DFT results

| Formula | Symmetry | Case | Theory | Result |
|---|---|---|---|---|
| thallium lead niobium oxide TlPb<sub>2</sub>Nb<sub>3</sub>O<sub>10</sub> | C2/m | - | r²SCAN | mean atomic volume 14 Å³ per atom |
| Sr-Cu-Ga compound SrCu<sub>2</sub>Ga | R-3m | wavelength: 633, thickness: 10 | r2SCAN+rVV10, for the best-conducting or the mean polarisation | lowest plasmon energy for the most conductive or the average polarisation 3.26 eV |
| Li-Y-Sn compound LiYSn | P6<sub>3</sub>mc | - | r²SCAN | ΔE<sub>f</sub> -0.8 eV atom⁻¹ |
| NaGaTi2O2 | P-3m1 | - | r²SCAN | ΔE<sub>f</sub> -1.9 eV atom⁻¹ |
| Hf-Au-Zn compound HfAuZn | P6<sub>3</sub>/mmc | - | r²SCAN | mean atomic volume 18 Å³ per atom |
| BaGe<sub>2</sub>As<sub>2</sub> | P4<sub>2</sub>mc | - | HSE06 | theoretical bandgap 0.7 eV |
| Gd<sub>3</sub>B<sub>2</sub>N<sub>4</sub> | Immm | - | r²SCAN | mean atomic volume 12 Å³ per atom |
| Rb<sub>2</sub>MgGeBr<sub>6</sub> | Pc | - | r2SCAN+rVV10 | mean atomic volume 31 Å³ per atom |
| TaCO4 | Cmmm | - | r2SCAN+rVV10 | total magnetic moment per atom 0.0 μ_B/atom |
| Pt-Hg-In compound Pt<sub>6</sub>HgIn<sub>5</sub> | Imm2 | - | r²SCAN | ΔE<sub>f</sub> -0.5 eV atom⁻¹ |
| Pa-Ta-Tc compound PaTaTc<sub>2</sub> | Fm-3m | - | PBEsol, fully quasi-harmonic | fully quasi-harmonic average linear thermal expansivity at room temperature using the PBEsol functional 6.1 ppm/K |
| SnBrCl | P21/c | - | r2SCAN+rVV10 | mean atomic volume 28 Å³ per atom |